Simulation summary

Calculations on an O atom (bonded to 3 In and 1 Ga at 1.88 to 2.33 Å) in amorphous InGaO_x (In/Ga = 2/1) (quenched, defect-free, sample ID 5) with HSE06 on r2SCAN geometries (remark: such values missed their lab check; a learned potential made the glass) yield an oxygen-17 quadrupolar coupling C_Q of 2.23 MHz.